Computed values

Calculations on Co3PtPd (R3m) (spins alternating (11-20) planes) with DFT-PBEsol yield a magnetization M of 0.0 μ_B/atom. With DFT-PBEsol, we obtain for Pb2SnSSe2 (Imm2) a frequency of the lowest Γ-point optical mode (negative values denote imaginary frequencies) of 26.49 cm⁻¹. With PBEsol+DMFT, we obtain for TaCrPt6 (P-6m2) a largest long-lived d-shell local moment in the paramagnetic state of 3.750 μB and a maximum instantaneous local moment of a d shell of 3.948 μB. With MACE-MPA-0 (machine-learned potential), we obtain for Co7Ag (Fm-3m) a polycrystalline P-wave velocity of 5.719 km s⁻¹, a polycrystalline shear wave velocity of 3.103 km s⁻¹ and a ΘD (elastic) of 452.2 K. With PET-OMAD-S+D3(BJ) (machine-learned potential), we obtain for C5H9NO6S (P-1) (-1.5% uniaxial strain along [001]) a strain energy of 0.183 meV/atom and a stress along the uniaxial loading direction (positive for tension) of -0.431 GPa. Calculations on C4H7I2NS2 (Cc) with rVV10 (remark: without LO-TO splitting) yield a highest optical phonon frequency at Γ of 3079 cm⁻¹. Calculations on Ru2AgCu5 (P3m1) with MS-B86bl yield a volume per atom of 13 Å³/atom. Calculations on Ti2InGa (P4/mmm) with TPSS yield a volume per atom of 17 Å³/atom. Calculations on Sc2Pt2Ge3 (Cmcm) with DFT-PBEsol yield a volume per atom of 17 Å³/atom. With PET-OMat-S (machine-learned potential), we obtain for PtFe2CoNi (P4mm) a ΔHf of -0.1 eV/atom. With AM05, we obtain for TiV2Cr (Immm) an electronic DOS in a window of about ±0.2 eV centered on the Fermi energy of 1.331 states/eV per atom and an average Fermi velocity of 2.899 10⁵ m/s. With DFT-HSE06, we obtain for SrCd4Ge3 (P4/mmm) a calculated band gap Eg of 0.0 eV.